AlBP2 in P-4m2, on the lattice of AlBAs2 by r²SCAN => lowest zone-center optical phonon frequency (negative if imaginary) 134.8 cm-1
Rb$_2$CrF$_4$ in I4/mmm, tetragonal by PBEsol => electronic DOS in a window of about ±0.2 eV centered on the Fermi energy 0.145 states/eV per atom, spin polarization P close to the Fermi level 100 %, Voigt–Reuss–Hill shear modulus 16.32 GPa, VRH Young's modulus 43.32 GPa, elastic modulus C$_{11}$ 66.28 GPa, elastic modulus C$_{12}$ 29.20 GPa
Ga2AlN3 in P3m1, +3% uniaxial strain along [0001] by r²SCAN (remark: without LO-TO splitting) => highest phonon wavenumber at q = 0 (without LO–TO splitting) 731 cm-1
PtNi$_5$ in Cmmm, orthorhombic by LDA => magnetization M 0.55 μB per atom
InAl3AsSb3 in Pm by r²SCAN+D3(BJ) => calculated energy gap 0.61 eV
ZnMnSn in P4/nmm, tetragonal by HSE06 (remark: not the ground state) => magnetization M 1.31 μB per atom
Au$_2$Te$_2$Se in C2/m, monoclinic by AM05 => V/N 23.0 Å³/atom
BaB$_2$ZrO$_6$ in R-3, rhombohedral by PBEsol+U => calculated minimum direct band gap 4.139 eV
ordered W$_{0.75}$Mo$_{0.25}$O$_2$ in Pmm2, orthorhombic by PET-OMAD-S+D3(BJ) (machine-learned potential) => Voigt–Reuss–Hill shear modulus 56.83 GPa, VRH Young's modulus 143.3 GPa, max. Γ phonon freq. (computed cell) 706.2 cm-1, isotropic Poisson ratio (VRH) 0.261
Mg4SbPN6 in Cm by optPBE-vdW => calculated minimum direct band gap 2.470 eV
ScSb$_2$O$_4$Cl in P4/mmm, tetragonal by PBEsol => V/N 14.3 Å³/atom
NbV$_3$Pt$_6$Zn$_2$ in I4mm, tetragonal by PBEsol => electronic DOS in a window of about ±0.4 eV centered on the Fermi energy 0.632 states/eV per atom, Voigt–Reuss–Hill shear modulus 117.7 GPa, VRH Young's modulus 302.9 GPa, max. Γ phonon freq. (computed cell) 294.4 cm-1, V$_2$Pt$_3$Zn–Nb$_2$Pt$_3$Zn mixing energy (P4/mmm endmembers as reference) 6.212 meV atom⁻¹, isotropic Poisson ratio (VRH) 0.287